DFT results

When Al11Mn13Cu4Te32 (space group P-4) is calculated with r2SCAN+rVV10, the shear modulus G is 14 GPa and the Young's modulus is 38 GPa.
We ran r2SCAN meta-GGA on TiGe3O8 (space group Immm) and found that its average volume per atom is 9.6 A^3/atom.